Simulation summary

| formula | symmetry | system | theory | remark | result |
|---|---|---|---|---|---|
| thortveitite-type indium pyrosilicate | - | Cu on the Si site (Cu<sub>Si</sub>), substituted fraction x = 1/6 | DFT (PBEsol) | - | net spin moment of the cell 3 μB; largest spin moment on one atom 1.046 μB |
| Co<sub>2</sub>Pd<sub>3</sub>Ni<sub>2</sub> | R3m, No. 160 | - | PBEsol+DMFT | - | largest lasting moment of a d shell in the paramagnet 1.842 μB; largest instantaneous moment of a d shell 1.984 μB |
| ordered Ba<sub>2.5</sub>Sr<sub>0.5</sub>Pd<sub>2</sub>Cd<sub>2</sub> | C2/m, No. 12 | - | DFT (PBEsol) | doubtful: it relaxed to a cell whose proportions differ from the given one's by over 8% | volume 30.2 Å³/atom |
| Pt5In3 | Pbam | - | PET-OMat-S (machine-learned potential) | - | formation energy -0.42 eV/atom |
| Ca<sub>2</sub>Ag | P-62m, No. 189 | - | HSE06 hybrid DFT | doubtful: it includes the strain energy of another functional's geometry | formation energy -0.20 eV/atom |
| thallium monofluoride | - | (010) thin film, ca. 9 Å thick, outermost thallium exchanged for cesium | HSEsol | - | ionization potential 4.92 eV |
| La<sub>2</sub>Pt<sub>2</sub>In | P4/mbm, No. 127 | (100) slab, 11.8 Å thick layer | HSE06 hybrid DFT | - | computed band gap 0.00 eV |
| Ca2Ir2Al3 | C2/m | neutral Ir-on-Al antisite (next to 3 Al and 3 Ir), 28-atom cell, from the pure elements | HSE06 hybrid DFT | doubtful: it includes the strain energy of another functional's geometry | formation energy 1.42 eV |
| V<sub>5</sub>Ga<sub>3</sub> | I-4m2, No. 119 | (100) slab, 9.1 Å thick layer | PET-OMAD-S (machine-learned potential) | - | surface energy 2.22 J/m2 |
| K2PbZrTe4 | P2/m | - | r2SCAN meta-GGA | - | lattice constant a 7.929 Å; lattice constant b 4.431 Å; lattice constant c 8.448 Å |
| Sc<sub>3</sub>ZnO | P6<sub>3</sub>/m, No. 176 | N on the O site (N<sub>O</sub>), substituted fraction x = 1/6 | DFT (PBEsol) | - | density of states within about 0.4 eV of the Fermi level 0.817 states/eV per atom |
| LaFI2 | P63/mmc | sheet, 2 layers | r2SCAN+D3(BJ) | - | mean distance to the nearest neighbour 2.901 Å; height between the outermost atoms 12.34 Å; mean spacing of the layers 7.885 Å |
| LaGa<sub>2</sub>Ge<sub>2</sub> | P-3m1, No. 164 | neutral Ga vacancy defect (Vac<sub>Ga</sub>), vs. pure elements, 30 atoms/cell | r2SCAN+D3(BJ) | doubtful: it includes the strain energy of another functional's geometry | formation energy 0.78 eV |
| Pb4GeSe5 | I4 | (100) surface, 9.5 Å film | HSE06 hybrid DFT | - | ionization potential 4.89 eV |
| ScRuGa<sub>3</sub> | Pm-3m, No. 221 | - | r2SCAN+D3(BJ)-ATM | - | density of states within about 0.4 eV of the Fermi level 0.332 states/eV per atom |
| La3Fe2B2N3 | I4/mmm | - | DFT (PBEsol) | - | elastic constant C13 97.48 GPa; elastic constant C33 231.3 GPa; elastic constant C44 68.11 GPa; largest spin moment on one atom 1.393 μB; Poisson's ratio (Hill average) 0.321 |
| ordered In<sub>0.25</sub>Ga<sub>0.75</sub>Se | - | Al on the Ga site (Al<sub>Ga</sub>) (site 3 of 3) in a sheet, substituted fraction x = 1/12 | r2SCAN meta-GGA | - | lattice constant a 3.828 Å; lattice constant b 6.647 Å; height between the outermost atoms 5.068 Å; mean distance from the doped site to its 4 nearest neighbours 2.449 Å; change in area per atom -0.083 % |
| Cr<sub>2</sub>Ta<sub>2</sub>C<sub>3</sub> | P-1, No. 2 | neutral Cr self-interstitial (Cr<sub>i</sub>), vs. pure elements, 35 atoms/cell | DFT-LDA | doubtful: it includes the strain energy of another functional's geometry | formation energy 3.48 eV |
| Zr2Ge | I4/mcm | - | PET-MAD-S 1.6 (machine-learned potential) | - | lowest optical phonon at the zone centre (negative if imaginary) 110.1 cm⁻¹ |
| Nb<sub>2</sub>PtNi | P4/mmm, No. 123 | - | DFT-LDA | - | density of states within about 0.4 eV of the Fermi level 0.744 states/eV per atom |
| Ag<sub>8</sub>Cu | P-3m1, No. 164 | neutral Cu vacancy defect (Vac<sub>Cu</sub>), 36-atom supercell, Ag-rich conditions | PET-OMat-S (machine-learned potential) | - | formation energy 0.77 eV |
| ordered Ga<sub>0.4</sub>Al<sub>0.6</sub>P<sub>0.2</sub>As<sub>0.8</sub> | R3m, No. 160 | - | r2SCAN+rVV10 | - | volume 22.2 Å³/atom |
| δ-Al<sub>3</sub>Ni<sub>2</sub> | - | - | DFT (PBEsol) | - | density of states within about 0.4 eV of the Fermi level 0.298 states/eV per atom |
| cobalt phosphoselenide | P2<sub>1</sub>3, No. 198 | (001) slab, 8.3 Å thick layer | HSE06 hybrid DFT | - | computed smallest direct gap 1.084 eV |
| ZrPdSn | P6<sub>3</sub>/mmc, No. 194 | neutral Sn vacancy defect (Vac<sub>Sn</sub>), 36 atoms/cell | r2SCAN meta-GGA | - | density of states within about 0.4 eV of the Fermi level 0.488 states/eV per atom |
| HfPdAgAl | F-43m | Sn substituting for Al, 1 in 8 | DFT (PBEsol) | - | substitution energy 0.26 eV |
| Fr<sub>2</sub>MoOCl<sub>5</sub> | I4mm, No. 107 | (100) slab, 10.9 Å thick layer | BEEF-vdW | - | largest spin moment on one atom 0.833 μB |
| RbMgCrF<sub>6</sub> | P312, No. 149 | (11-20) slab, 10.5 Å thick layer | r2SCAN+rVV10 | - | magnetic moment 0.33 μB/atom |
| Sc6Ru5Ag | Immm | (001) surface, 20.2 Å film | r2SCAN meta-GGA | - | density of states within about 0.2 eV of the Fermi level 0.571 states/eV per atom |
| NbPt<sub>3</sub>Al<sub>2</sub> | P4/mmm, No. 123 | (110) slab, 8.0 Å thick layer | HSEsol+SOC | doubtful: it includes the strain energy of another functional's geometry | surface energy 2.13 J/m2 |
| ordered In<sub>0.25</sub>Ga<sub>0.75</sub>Te<sub>0.5</sub>Se<sub>0.5</sub> | Cm, No. 8 | - | HSE06+D3 | - | mean spacing of the layers 8.489 Å |
| Ti<sub>2</sub>Nb<sub>2</sub>CN<sub>3</sub> | P4/mmm, No. 123 | neutral antisite N on the C sublattice (N<sub>C</sub>), 32 atoms/cell | r2SCAN meta-GGA | - | mean outward shift of the defect site's first shell of neighbours 0.029 Å; largest shift of a host atom 0.059 Å |